First-principles data

transition-state theory on rev-vdW-DF2//r2SCAN+rVV10 gives the reaction Mo(NMe2)4 → Mo(NMe2)3* + NMe2* (Mo(NMe2)4 = tetrakis(dimethylamido)molybdenum) at a full inhibitor layer of acetic acid (bound by AcOH → C2H3O* + O* + ½ H2; 3.9 per nm²), less one molecule per cell, on bare (110) face of molybdenum (supercell area 1.54 nm², p_gas = 10 Pa) (remark: not checked against measurements; each molecule is taken to wait as the bound ion; with estimated vibrations) a log10 of the rate constant of the reverse reaction in s⁻¹ at 250 °C of 5.5.
transition-state theory on optB88-vdW//r2SCAN+rVV10 gives the reaction O-H* + HfCpCl3 → O-HfCl3* + CpH (HfCpCl3 = trichloro(cyclopentadienyl)hafnium) on hydroxylated monoclinic ZrO2(-111), with 4.5 bridging OH per nm² (1.33 nm² cell, gas at 10 Pa) (remark: r2SCAN+rVV10 missed its lab check on sticking probabilities; a higher saddle may lie on the way) a log10 of the rate constant of the reverse reaction in s⁻¹ at 250 °C of 9.1 and a lg of the reactive collision probability at the surface at 250 °C of 0.0.
transition-state theory on optB88-vdW//r2SCAN+rVV10 gives the reaction HfCp(NMe2)3 → C11H22HfN3* + H* (by C-H scission; HfCp(NMe2)3 = (cyclopentadienyl)tris(dimethylamido)hafnium) at a full inhibitor layer of 1,3-dimethylimidazol-2-ylidene (bound by IMe → C5H7N2* + ½ H2; 3.4 per nm²), less one molecule per cell, on bare W(110) (1.48 nm² cell, gas at 10 Pa) (remark: not checked against measurements; with estimated vibrations) a log10 of the rate constant of the reverse reaction in s⁻¹ at 250 °C of 2.7 and a lg of the reactive collision probability at the surface at 250 °C of -4.9.
transition-state theory on r2SCAN+rVV10 predicts that the reaction Mo(PhEt)2 → Mo(PhEt)* + PhEt* (Mo(PhEt)2 = bis(ethylbenzene)molybdenum) on bare Pt(111) (1.07 nm² cell, gas at 10 Pa) (remark: this method missed its lab check on sticking probabilities; from a constrained structure, not a true saddle; its electronic state is in doubt; with estimated vibrations) has a log10 of the rate constant of the reverse reaction in s⁻¹ at 250 °C of 1.8.
transition-state theory on rev-vdW-DF2//r2SCAN+rVV10 gives the reaction HfCpCl3 → C5H4Cl3Hf* + H* (by C-H scission; HfCpCl3 = trichloro(cyclopentadienyl)hafnium) on bare Ru(0001) (1.01 nm² cell, gas at 10 Pa) (remark: this method missed its lab check on sticking probabilities) a log10 of the rate constant of the reverse reaction in s⁻¹ at 250 °C of 7.2 and a lg of the reactive collision probability at the surface at 250 °C of 0.0.
transition-state theory on rev-vdW-DF2//r2SCAN+rVV10 gives the reaction Ru(cymene)(chd) → Ru(cymene)* + chd (with one of the surface's OH pulled off it and onto the Ru in the product's settled form; Ru(cymene)(chd) = (1,3-cyclohexadiene)(p-cymene)ruthenium) on Cu native-oxide surrogate, Cu₂O(100) with 5.6 bridging OH per square nanometer (supercell area 1.43 nm², p_gas = 10 Pa) (remark: this method missed its lab check on sticking probabilities; a higher saddle may lie on the way; a lower path may exist; the saddle may be that of another motion; with estimated vibrations) a log10 of the rate constant of the reverse reaction in s⁻¹ at 250 °C of 2.5 and a lg of the reactive collision probability at the surface at 250 °C of -21.8.
transition-state theory on rev-vdW-DF2//r2SCAN+rVV10 predicts that the reaction [C5H7O2]* + Zr(NMe2)4 → NMe2* + [C5H7O2]Zr(NMe2)3* (Zr(NMe2)4 = tetrakis(dimethylamido)zirconium) at a full inhibitor layer of acetylacetone (enol) (bound by Hacac → C5H7O2* + ½ H2; 2.7 per nm²) on bare (111) face of copper (supercell area 1.48 nm², p_gas = 10 Pa) (remark: not checked against measurements; a product has no bond to the surface, and might desorb; from a constrained structure, not a true saddle; with estimated vibrations) has a log10 of the rate constant of the reverse reaction in s⁻¹ at 250 °C of -2.6.
transition-state theory on HSE06-D3(BJ)//r2SCAN+rVV10 predicts that the reaction [C6H6N]* + MoOF4 → F* + [C6H6N]MoOF3 at a full inhibitor layer of aniline (bound by aniline + OH* → C6H6N* + H2O; 4.5 per nm²) on amorphous Al₂O₃ with 7.2×10¹⁴ OH/cm² (supercell area 1.11 nm², p_gas = 10 Pa) (remark: not checked against measurements; from a constrained structure, not a true saddle; in the adsorbed product the ligand only bridges to the surface; one patch of a glass that a learned potential made; the slab has a lower form; the top may be a constrained point on the way into the layer; with estimated vibrations) has a log10 of the rate constant of the reverse reaction in s⁻¹ at 400 °C of 3.1.
transition-state theory on rev-vdW-DF2//r2SCAN+rVV10 predicts that the reaction N-H* + SiMe3Cl → N-SiMe3* + HCl (SiMe3Cl = chlorotrimethylsilane) on amorphous Si3N4 with 4.3 NH2 and 4.3 NH per nm² (1.16 nm² cell, gas at 10 Pa) (remark: this method missed its lab check on sticking probabilities; its edge-sharing tetrahedra may be unusually reactive; one patch of a glass that a learned potential made; the adsorbed by-product has given its proton to another atom; the slab has a lower form) has a log10 of the rate constant of the reverse reaction in s⁻¹ at 250 °C of 1.8.
transition-state theory on rev-vdW-DF2//r2SCAN+rVV10 gives the reaction Ru(tmm)(CO)3 → Ru(tmm)(CO)2* + CO* (Ru(tmm)(CO)3 = tricarbonyl(trimethylenemethane)ruthenium) at a full inhibitor layer of N,N-dimethylaniline (bound by PhNMe2 → C8H10N* + ½ H2; 2.2 per nm²) on TiN (100), bare (supercell area 1.78 nm², p_gas = 10 Pa) (remark: not checked against measurements; with estimated vibrations) a log10 of the rate constant of the reverse reaction in s⁻¹ at 250 °C of 3.1.
transition-state theory on r2SCAN+rVV10 predicts that the reaction O-H* + Hf(OtBu)4 → O-Hf(OtBu)3* + tBuOH (Hf(OtBu)4 = tetrakis(tert-butoxo)hafnium) at a full inhibitor layer of (dimethylamino)trimethylsilane (bound by SiMe3(NMe2) + H* → SiC3H9* + C2H7N; 2.5 per nm²) on amorphous HfO₂ with 6.7×10¹⁴ OH/cm² (supercell area 1.19 nm², p_gas = 10 Pa) (remark: not checked against measurements; a surface atom is drawn up, over an unknown barrier; from a constrained structure, not a true saddle; one patch of a glass that a learned potential made; the top may be a constrained point on the way into the layer; with estimated vibrations) has a log10 of the rate constant of the reverse reaction in s⁻¹ at 250 °C of 9.8 and a lg of the reactive collision probability at the surface at 250 °C of -16.7.
transition-state theory on rev-vdW-DF2//r2SCAN+rVV10 predicts that the reaction HfCl4 → HfCl3* + Cl* on bare TiSi₂ (C54) (001) (supercell area 1.57 nm², p_gas = 10 Pa) (remark: this method missed its lab check on sticking probabilities; an unconfirmed saddle; other bonds change too; the product is barely a minimum; the saddle may be that of another motion; the slab has a lower form; with estimated vibrations) has a log10 of the rate constant of the reverse reaction in s⁻¹ at 250 °C of 12.6.